Calculated properties

According to ωB97M-V//ωB97X-D3(BJ), gaseous Cr(PF3)⁻ (sextet, anion of: (trifluorophosphine)chromium) has an electronic energy of the octet relative to the sextet of 0.50 eV.